DFT results

Formula	Space group	Case	Functional	Result
Zn₂MgS₂Se	P3m1, #156	(11-20) slab, 7.9 Å film	HSE06@PBE	theoretical smallest direct gap 3.475 eV
WTaS₂Se₂	P3m1, #156	substitutional phosphorus impurity at the sulfur site (next to 3 W), 1 in 8	LDA	electronic density of states near the Fermi level (within about 0.4 eV) 0.450 states/eV per atom
δ′-Ti2N	I41/amd	(110) surface, 7.3 Å film	PBE	average nearest-neighbour interatomic distance 2.006 Å; z_max − z_min of the slab's atomic positions 5.782 Å; smallest interatomic separation 1.928 Å
Cu2InGaO4	P-3m1	-	PBEsol	m_e* 0.46 m_e